First-principles data

SrSiO<sub>3</sub> (Pm-3m), neutral missing oxygen atom (V<sub>O</sub>), 40-atom cell
functional: HSE06@PBE
remark: doubtful
calculated max. energy gap near E<sub>F</sub>: 2.228 eV